When Pb2CSi in P-4m2 is calculated with PET-OMAD-S (machine-learned potential), the atomic volume is 23.6 Å3/atom.
When a two-dimensional (2D) nanosheet of gallium selenide (GaSe) (2L, θ = 180°, Se-over-hollow registry) is calculated with HSE06 hybrid DFT, the calculated E$_g$^dir is 2.483 eV.
When La2AlGaO6 in P4/mmm (1 + 1 superlattice) is calculated with MACE-MPA-0 (machine-learned potential), the formation energy from the elements is -3.12 eV/atom.
We ran PBE+D3 on a sheet of Sb2SeTe2 (two layers, turned 180°, Te over Sb) (remark: doubtful) and found that its EA is 4.88 eV.